| Crystal | Symmetry | System | Theory | Remark | Result |
|---|---|---|---|---|---|
| Cs2PtP2 | Cmcm | - | DFT (r2SCAN) | - | ρ_calc 5.37 g/cm³; energy above the lowest-energy combination of other phases -23 meV/atom; E_coh 3.45 eV/atom |
| Ag2MgF4 | I4/mmm | - | DFT (r2SCAN) | - | high-frequency dielectric constant ε∞ (r2SCAN) 2.81 |
| InBN | Pca21 | - | r2SCAN+rVV10 | - | energy width ΔE of the transparent range above the lowest plasmon resonance 0.00 eV; spectral width of the hyperbolic region 3.06 eV; C*ab 1; lightness L* 84; red–green coordinate a* 0.00; b* 1 |
| ordered SbOI0.5Cl0.5 | C2/m | - | DFT (r2SCAN) | - | mean atomic volume 26.3 Å3/atom |
| RbHg2PBr2 | P-4m2 | - | DD-RSH-CAM with spin-orbit coupling | - | calculated DD-RSH-CAM direct–fundamental gap difference Eg,dir − Eg 0.15 eV |
| ordered RbCd0.5Zn0.5P | Pmm2 | gap: HSE06, wavelength: 589, thickness: 500 | r2SCAN with independent particles and HSE06's gap, where absorption reaches 1 per μm | by direct transitions alone, 0.14 eV above the indirect gap | photon energy at α = 1 × 10⁴ cm⁻¹ 1.18 eV |
| MoOClF | Immm | - | r2SCAN+rVV10 | - | energy width ΔE of the transparent range above the lowest plasmon resonance 0.73 eV; spectral width of the hyperbolic region 2.10 eV; C*ab 30; lightness L* 64; red–green coordinate a* 3; b* 30 |
| Ti3Mo2Ga3H | P6_3/mcm | - | DFT-PBE | - | net magnetic moment μ 0.04 μB/atom |